Computed values

At the DD-PBE0 on HSE06 geometries level, an aluminum–nitrogen divacancy (v(Al)–v(N)) in w-aluminum nitride (charge +1, spin 1/2, about C1 symmetry, nucleus: N with 4 Al at 1.88 to 1.90 Å, 2.91 Å from the atom with the most spin, the lower in isotropic coupling's size of 2 such) shows an isotropic ¹⁴N hfcc of 3.44 MHz, a ¹⁴N anisotropic hyperfine constant b (A∥ = a + 2b) of 1.83 MHz, an e²Qq/h (¹⁴N) of -0.09 MHz and an integrated spin magnetization in the atom's Voronoi volume of 0.031 electrons.
According to harmonic transition-state theory on RPBE//rev-vdW-DF2, the reaction NH2* + NH* → NH3* + N* on N-terminated ε-TaN(10-11) has a log10(kf/s⁻¹) at 200 °C, per site at unit coverages of -0.9, a log10(kf/s⁻¹) at 300 °C, per site at unit coverages of 1.5, a log10(kf/s⁻¹) at 400 °C, per site at unit coverages of 3.2 and a log10(k_rev/s⁻¹) at 300 °C, per site at unit coverages of 9.8.
At the transition-state theory on HSE06-D3(BJ)//r²SCAN+rVV10 level, the reaction O-H* + Ru(EtCp)2 → O-Ru(EtCp)* + EtCpH (Ru(EtCp)2 = bis(ethylcyclopentadienyl)ruthenium) on OH-terminated a-MoO₃ (4.1 OH/nm²) as a model for molybdenum native oxide (surface cell area 1.46 nm², p = 10 Pa) (remark: r2SCAN+rVV10 missed its lab check on sticking probabilities; one patch of a glass that a learned potential made) shows a log10 kr (reverse reaction, kr in s⁻¹) at 250 °C of 9.2 and a base-10 logarithm of the reactive sticking coefficient, 250 °C of -5.3.
At the r²SCAN+rVV10 level, polar orthorhombic (Pca21) Hf0.5Zr0.5O2 with Nb on 12.5% of the cation sites and compensating vacancies on 3.12% of the cation sites (stress-free, one quasi-random Zr14Hf13Nb4O64 cell, single domain, axis 1 the long one and 3 along the polarization as counted from fluorite) (remark: not checked against measurements) shows a piezoelectric constant e33 of -1.92 C m⁻², a piezoelectric constant e31 of -2.56 C m⁻², a piezoelectric constant e32 of -2.33 C m⁻², a piezoelectric constant e15 of -0.34 C m⁻² and a piezoelectric constant e24 of 0.47 C m⁻².
At the transition-state theory on optB88-vdW//r²SCAN+rVV10 level, tetraisopropoxohafnium adsorbed on amorphous Al₂O₃ film surface with an areal OH density of 7.2/nm² (surface cell area 2.22 nm², p = 10 Pa) (remark: not checked against measurements; includes a surface proton's move; one patch of a glass that a learned potential made; the slab has a lower form) shows a log10 of the equilibrium site occupancy (fraction of sites) by the intact molecule at 250 °C, neglecting reactions of 0.0.
According to PBEsol on rescaled r²SCAN geometries, decohesion at a (111) layer of phosphorus atoms substituting for copper in copper (Cu) (space group Fm3̄m) (Γ_P = 4.52 nm⁻² (1 per 4 primitive 2D cells), cell charge q = 0, cleaved between atomic planes spaced by 2.06 Å) (remark: not checked against measurements) has a change in the work of rigid separation from the pure host value, per phosphorus atom of -0.83 eV, a σ_max of the rigid traction–separation curve (estimated at the r²SCAN peak position) of 20.2 GPa and an estimated change in peak cohesive stress (σ_max − σ_max,pure)/σ_max,pure at the r2SCAN peak-traction opening of -14.9 %.
At the ωB97M-V/SMD//B3LYP-D4 level, the hydrolysis of the Ge-H bond of GeH(SiH₃)(OH)-H (SiGe cluster model) in water (direct reaction in pure water with 3 more waters included explicitly, no intermediate adduct) (remark: this method missed its lab check) shows a Gibbs free energy of the reactant complex relative to the separated reactants at 25 °C of 17.7 kJ mol⁻¹, a ΔG(separated reactants → TS) at 25 °C for Ge–H rupture accompanied by Ge–O formation and 3 H transfers of 161.7 kJ mol⁻¹ and a Gibbs free energy change from the separated reactants to the product complex at 25 °C of -3.0 kJ mol⁻¹.
At the rev-vdW-DF2 level, CHNH₂(ads) → CHNH(ads) + H(ads) on HfSi(210) (Si termination, b < c < a setting) (remark: this method missed its lab check) shows a reaction barrier measured from the adsorbed reactant of 1.38 eV.
According to LDA on r²SCAN+rVV10 geometries, a shorted capacitor of polar (Pca21) Hf0.5Zr0.5O2 (001) between N-ended NbN(111) electrodes (8 cation planes thick, ordered alloy, rock-salt NbN strained to fit the film, abrupt single-domain model, polarization counted from cubic fluorite) (remark: the same calculation in r2SCAN+rVV10 missed its lab check; an electrode reconstructed; includes any change in the interface's bonding) has a change in electron barrier height on polarisation reversal (pointing away from the electrode minus towards it) of -1.27 eV.
At the ωB97M-V/SMD//B3LYP-D4 with 12 explicit outer waters level, aqueous [In(C2O4)3]³⁻ (octahedral, singlet, ligand bound by 6 carboxyl O; ligand, in any protonation state: oxalate) shows a total IAO charge of the explicit outer hydration shell of -0.61 e.
At the transition-state theory on optB88-vdW//r²SCAN+rVV10 level, the reaction O-H* + Mo(NMe2)4 → O-Mo(NMe2)3* + HNMe2 (Mo(NMe2)4 = tetrakis(dimethylamido)molybdenum) on Cu2O(100) with 5.6 bridging OH per nm² (a model of copper's native oxide) (1.43 nm² cell, gas at 10 Pa) (remark: r2SCAN+rVV10 missed its lab check on sticking probabilities) shows a log10(net TOF / s⁻¹) at 150 °C, without competing reactions of 4.1, a log10(net TOF / s⁻¹) at 250 °C, without competing reactions of 3.4, a log10(net TOF / s⁻¹) at 350 °C, without competing reactions of 2.4 and a log10(net TOF / s⁻¹) at 450 °C, without competing reactions of 1.6.
At the HISS level, the O-site F dopant in low-density a-InGaZnO₄ (5.53 g/cc) (on the site of a host O formerly bound to In (2.13 Å), In (2.16 Å), In (2.22 Å) and In (2.34 Å)) (remark: a learned potential made the glass; not checked against measurements; one site in one model) shows a reaction energy for filling the oxygen vacancy with ½F₂ (charge state 0 → +1, Fermi level at the CBM, negative if favorable) of -4.15 eV and a reaction energy for filling the oxygen vacancy with ½F₂ (charge state +2 → +1, Fermi level at the CBM, negative if favorable) of -6.01 eV.
At the RPBE//r²SCAN+rVV10 level, the etch step *TiF2 + HF(g) → *TiF2-F + H (on 1 O) (HF splitting its H-F bond; once the site has reacted with 2 HF) on bare anatase TiO2(101) (1.16 nm² cell) (remark: not checked against measurements) shows an adsorption energy of the reactant in the initial state, negative when bound of -0.22 eV and a reaction energy from the separated reactants to the product of -0.09 eV.
At the r²SCAN+rVV10//rev-vdW-DF2 level, the elementary step CCH₂CHC* + * → CCHCHC* + H* on Ir(211) (remark: not checked against measurements) shows an energy of reaction with all species adsorbed separately of -0.36 eV.
According to RPBE//rev-vdW-DF2, SiClI* dissociation to SiCl* + I* on the CoSi(100) surface exposing both Co and Si has a reaction barrier measured from the adsorbed reactant of 0.22 eV.
At the a collision-limit estimate on ωB97M(2)//PBE0-D3(BJ) level, the gas-phase reaction ScCl2(NHtBu) → ScCl2 + NHtBu (remark: not checked against measurements) shows a maximum possible log10 k∞ at 200 °C, k∞ in s⁻¹ of -25.4, a maximum possible log10 k∞ at 300 °C, k∞ in s⁻¹ of -17.5 and a maximum possible log10 k∞ at 400 °C, k∞ in s⁻¹ of -12.0.
At the RPBE//r²SCAN+rVV10 level, the reaction AlCl3(g) → AlCl2* + Cl* (dissociative adsorption; AlCl2 goes to the C atom and Cl to the Si atom) at an atom of a step's edge and the lower terrace's nearest (bare Si and bare C) on 4H-polytype SiC, (0001̄) surface with bilayer steps, remaining dangling bonds terminated by H (surface cell area 2.62 nm²) (remark: not checked against measurements) shows a ΔE_ads before reaction (negative if bound) of -2.00 eV.
At the PBE0-D3(BJ) on r²SCAN+rVV10 geometries level, the reaction Si-N + H2 → Si-H + H-N of one molecule with one Si-N bond in Si₂N₂O in the amorphous state (one site selected as typical, initial bond length 1.73 Å, attacked Si linked to 1 O and 3 N, leaving-group N to 3 Si at 86° and 119° to the bond being broken) (remark: a learned potential made the glass) shows a computed supercell bandgap at the Γ point prior to insertion of the molecule of 5.91 eV and a computed Γ-point electronic gap of the cell in the initial state (molecule in place, not yet reacted) of 5.93 eV.
At the PBE0-D3(BJ)//ωB97X-D3(BJ) level, the reactant complex of the gas-phase oxidative addition Rh(C2H4)(acac) + CH3CH2I → Rh(C2H4)(C2H5)(acac)I (singlet; acac: acetylacetonate) (remark: not checked against measurements) shows an enthalpy relative to the separated reactants at 298 K of -105.9 kJ mol⁻¹.
At the r²SCAN+rVV10 level, a slab model of the orthorhombic Pca21 ZrO₂ (011) surface (free-standing, 8 cation layers) (polar axis: c, substitution: O → NH, number per face per cell: 1, cell area: 38 Å², face labels: by as-cut polarization) (remark: not checked against measurements) shows a bulk energy of the parent phase with respect to monoclinic P21/c bulk of 34.8 meV per cation.
At the B2GP-PLYP-D3(BJ)//ωB97X-D3(BJ) level, gaseous FCO (name: fluoroformyl radical) (remark: not checked against measurements) shows an ionisation energy (vertical) of 11.22 eV, an E(neutral) − E(anion) with both at the neutral equilibrium geometry of 1.21 eV, an adiabatic electron affinity (anion strongly elongated) of 2.30 eV and an anion VDE (highly stretched anion) of 3.80 eV.
At the transition-state theory on RPBE//r²SCAN+rVV10 level, the reaction GeH4(g) → GeH3* + H* (dissociative adsorption) at the two atoms of one dimer (bare Si and bare Si) on clean Si0.75Ge0.25(001)-2×1, strained to the lattice of Si (−1.0%) (2.36 nm² cell) (remark: r2SCAN+rVV10 missed its lab check on barriers; one random arrangement of the alloy) shows a log₁₀ of the rate of crossing the barrier from the gas, per free site, in s⁻¹, at p = 1 Torr and T = 400 °C of -0.6, a log₁₀ of the rate of crossing the barrier from the gas, per free site, in s⁻¹, at p = 1 Torr and T = 600 °C of 0.3, a log₁₀ of the rate of crossing the barrier from the gas, per free site, in s⁻¹, at p = 1 Torr and T = 800 °C of 0.8 and a log₁₀ of the rate of crossing the barrier from the gas, per free site, in s⁻¹, at p = 1 Torr and T = 1000 °C of 1.2.
At the PBE0-D3(BJ) level, the gas-phase reaction MoCp(allyl)(CO)2 + H2 → MoCpH(CO)2 + propene (remark: not checked against measurements; oxidative addition wasn't searched) shows an apparent enthalpy barrier of the single step at 298 K, relative to infinitely separated reactants of 199.2 kJ mol⁻¹ and an activation entropy at 298 K and 1 bar for a single step, relative to separated reactants of -106 J/(mol K).
According to HSE06, SrAg (space group Pnma) (relaxed using the r2SCAN functional, b the shortest axis and a the longest) has an areal ballistic conductance for transport normal to the (001) plane of 0.283 ×10¹⁵ S/m², an areal ballistic conductance for transport normal to the (100) plane of 0.338 ×10¹⁵ S/m², an areal ballistic conductance for transport normal to the (010) plane of 0.379 ×10¹⁵ S/m², an areal ballistic conductance for transport normal to the (110) plane of 0.402 ×10¹⁵ S/m², an areal ballistic conductance for transport normal to the (101) plane of 0.290 ×10¹⁵ S/m² and an areal ballistic conductance for transport normal to the (011) plane of 0.358 ×10¹⁵ S/m².